| formula | space group | method | theoretical min. direct gap [eV] |
|---|---|---|---|
| Lu3Au3Sb4 | I-43d, No. 220 | HSE06 | 1.18 |